First-principles data

Zn2GeSiSb2As2 (C2) by SCAN (remark: doubtful: it includes the strain energy of another functional's geometry) -> heat of formation -0.1 eV per atom
F₅GaKRb (Pmmm) by PBEsol -> lowest q = 0 optical phonon frequency ν_opt (minus sign if imaginary) 61.75 cm⁻¹, relative permittivity εr (electronic contribution, averaged over directions) 1.989, n∞ (orientational average) 1.410
CuPtW (P6̄m2) by PBEsol (remark: doubtful: the k-mesh, or the interpolation on it, may be too coarse) -> ρ(300 K) 15 μΩ cm
AsCl₆K₂Tl (R3), -0.8% biaxial strain in the (11-20) plane by MACE-MPA-0 (machine-learned potential) -> cell volume per atom 33 Å³ per atom
Bi₂Ga₃In₂P₃ (R3m), on the lattice of In2Ga3As3Bi2 by PBEsol (remark: without LO-TO splitting) -> top zone-centre optical mode 319 cm⁻¹
Al₃Cu₂Ni (P3̄m1) by HSE06 -> density of states within about 0.2 eV of the Fermi energy 0.146 states/eV per atom
Co₃Fe₂Mn (P4/mmm), +2.4% biaxial strain in the (110) plane by MEAM (force field) -> cell volume per atom 12 Å³ per atom
AsCa₂NSr (P4/mmm) by HSE06 -> calculated direct gap Eg,dir 1.060 eV, harmonic mean of the directional hole effective masses 0.220 m0